DFT results

[r²SCAN] BaZnCd6 [P4/mmm], +2% biaxial strain in the (110) plane: volume per atom = 26.1 Å³/atom